| crystal | symmetry | case | functional | remark | result |
|---|---|---|---|---|---|
| ZrO2 | P42/nmc | self-trapped electron | DFT (r2SCAN) | - | trapping energy 0.13 eV; level position below the CBM 0.91 eV; strain energy of the distorted lattice 0.78 eV |
| rhombohedral Ba1 O3 Zr1 | R-3c | small hole polaron | DFT (r2SCAN) | - | trapping energy 0.37 eV; energy level above the valence band maximum 1.35 eV; strain energy of the distorted lattice 0.98 eV; barrier height for site-to-site hopping 0.07 eV |
| rhombohedral In6 Mo1 O12 | R-3 | small hole polaron | DFT (r2SCAN) | - | trapping energy 0.85 eV; energy level above the valence band maximum 2.11 eV; strain energy of the distorted lattice 1.26 eV; barrier height for site-to-site hopping 0.16 eV |
| BaZn2(AsO4)2 | P21/c | self-trapped electron | DFT (r2SCAN) | - | trapping energy 0.52 eV; level position below the CBM 3.06 eV; strain energy of the distorted lattice 2.54 eV |
| LiNbO3-type MgTiO3 | R3c | self-trapped hole | DFT (r2SCAN) | - | trapping energy 0.64 eV; energy level above the valence band maximum 1.81 eV; strain energy of the distorted lattice 1.17 eV; barrier height for site-to-site hopping 0.07 eV |
| cubic BaSnO3 | Pm-3m | electron self-trapping | DFT (r2SCAN) | no self-trapped carrier was found | trapping energy 0.00 eV |
| monoclinic Ga1 O5 Sr1 Ta1 | C2/c | electron self-trapping | DFT (r2SCAN) | - | trapping energy 0.14 eV; level position below the CBM 0.72 eV; strain energy of the distorted lattice 0.58 eV |
| luzonite Ga3AlAs4 | P-43m | small hole polaron | DFT (r2SCAN) | no self-trapped carrier was found | trapping energy 0.00 eV |
| In(NO3)3 | Cc | self-trapped hole | DFT (r2SCAN) | - | trapping energy 1.37 eV; energy level above the valence band maximum 3.27 eV; strain energy of the distorted lattice 1.90 eV |
| orthorhombic As2 In1 K2 Li1 | Cmce | small hole polaron | r2SCAN+rVV10 | no self-trapped carrier was found | trapping energy 0.00 eV |
| monoclinic C7H6N4Zn | C2/c | electron self-trapping | r2SCAN+rVV10 | - | trapping energy 0.14 eV; level position below the CBM 0.56 eV; strain energy of the distorted lattice 0.42 eV |
| tetragonal Ag2 B1 Ga1 Se4 | I-4 | small hole polaron | DFT (r2SCAN) | no self-trapped carrier was found | trapping energy 0.00 eV |
| orthorhombic Ag2 Ge1 S4 Sn1 | Pmn21 | small hole polaron | DFT (r2SCAN) | no self-trapped carrier was found | trapping energy 0.00 eV |
| orthorhombic Ba3 S2 Se5 Th1 | Imm2 | electron self-trapping | r2SCAN+rVV10 | - | trapping energy 0.76 eV; level position below the CBM 1.65 eV; strain energy of the distorted lattice 0.89 eV; barrier height for site-to-site hopping 0.43 eV |
| trigonal Ba5 O9 Pt2 | P321 | electron self-trapping | DFT (r2SCAN) | - | trapping energy 1.12 eV; level position below the CBM 2.26 eV; strain energy of the distorted lattice 1.14 eV |
| monoclinic Mg4 Se6 Sn1 | Cc | small hole polaron | r2SCAN+rVV10 | - | trapping energy 0.31 eV; energy level above the valence band maximum 0.95 eV; strain energy of the distorted lattice 0.64 eV |